Simulation summary

Task: estimate the r²SCAN result for TiPb₃O₆ in C2/m.
Answer: calculated E_g (direct) 1.30 eV